Crystal; Symmetry; Functional; Result
Sr2Pd3AgSb4; P-4m2; DFT (r2SCAN); "Sb 5p PDOS per atom integrated over occupied states 3.8; E_F-referenced center of mass of the occupied Sb 5p partial DOS -3.14 eV"
LaMgPd2Zn2; P-3m1, no. 164; DFT (r2SCAN); "La-5d N(E_F) per eV per La atom 0.79; La-4f N(E_F) per eV per La atom 0.10; Pd-4d N(E_F) per eV per Pd atom 0.14; Zn-3d N(E_F) per eV per Zn atom 0.006"
Co3Mn3V2O16; P1; r2SCAN+U; "hole effective mass at 2° from [1−10] 5.4 m0; hole effective mass at 20° from [111] 8.3 m0; hole effective mass at 17° from [10−1] 24 m0"
La3Cu2In7; R-3m, no. 166; DFT (r2SCAN); "La 5d PDOS per atom integrated over occupied states 2.2; E_F-referenced center of mass of the occupied La 5d partial DOS -1.70 eV; La 4f PDOS per atom integrated over occupied states 0.1; E_F-referenced center of mass of the occupied La 4f partial DOS -1.22 eV; Cu 3d PDOS per atom integrated over occupied states 9.7; E_F-referenced center of mass of the occupied Cu 3d partial DOS -3.20 eV"
La4PtAl12; Im-3m, no. 229; DFT (r2SCAN); "bare plasma frequency ω_pl 2.87 eV; RMS Fermi velocity 5.27 ×10⁵ m/s; figure of merit ρ_0λ 34.0 ×10⁻¹⁶ Ω m²"
BaCa2Bi2O7; I4/mmm; DFT (r2SCAN); "unscreened free-electron (Drude) plasma energy 3.07 eV; lowest bare plasma energy over all polarisations 0.12 eV; lowest plasmon energy ħω_pl 1.62 eV; onset of interband transitions 2.08 eV; width of the transparency window above the plasmon 0.47 eV; solar absorptance of an opaque sample 62 %"
C4H12F6N2Si; C2/c, no. 15; r2SCAN+rVV10 shifted to the HSE06 gap; "E_onset (direct absorption, α = 1/μm) 9.66 eV; calculated absorption onset relative to the band gap 0.41 eV; E_onset (direct absorption, α = 10/μm) 10.15 eV; direct absorption coefficient at 589 nm 0.00 per μm; η_max of an ideal 0.5 μm thick solar cell (direct transitions only) 0.0 %"
SrPuO5; C2/c, no. 15; DFT (r2SCAN); "300 K effective density of valence-band states N_V 5.2e+19 per cm³; VB1–VB2 splitting in the spin channel of the VBM 0.09 eV; E_VBM − E_VBM(opposite spin) 0.10 eV"
HfTi2; P6/mmm, no. 191; DFT (r2SCAN); "imaginary part of the interband dielectric function at 3 eV 16; imaginary part of the interband dielectric function at 5 eV 8.1"
Ba2NbWN5; Cmc21, no. 36; DFT (r2SCAN); "m_e* along a 0.45 m0; electron effective mass along the c axis 4.2 m0; m_e*[010] 10 m0"
Sc4Zr2N3S3; C2/c, no. 15; hybrid DFT (HSE06); calculated energy gap 0.0 eV
Zr2Co3Ga4; Fmmm, no. 69; DFT (r2SCAN); "Zr 4d PDOS per atom integrated over occupied states 3.1; E_F-referenced center of mass of the occupied Zr 4d partial DOS -2.24 eV; Co 3d PDOS per atom integrated over occupied states 7.8; E_F-referenced center of mass of the occupied Co 3d partial DOS -1.94 eV; Ga 4s PDOS per atom integrated over occupied states 1.1; E_F-referenced center of mass of the occupied Ga 4s partial DOS -6.73 eV"
SrNbV2O8; P-3m1, no. 164; r2SCAN+U; "reflectance at a wavelength of 450 nm 13 %; reflectance at a wavelength of 550 nm 11 %; reflectance at a wavelength of 633 nm 9 %; reflectance at a wavelength of 650 nm 8 %"
TlSrLaBr6; P-31c, no. 163; r2SCAN+rVV10; enthalpy of formation -2.0 eV per atom
Sr6PdAu3; P21/m, no. 11; DFT (r2SCAN); ρλ along the worst axis 37.4 ×10⁻¹⁶ Ω m²
C8H16HgMnN12S8; I-4, no. 82; r2SCAN+rVV10; "energy above the convex hull 87 meV/atom; E_coh 4.21 eV per atom; mass per unit volume 2.19 g/cm^3; formation energy with SOC -0.176 eV per atom"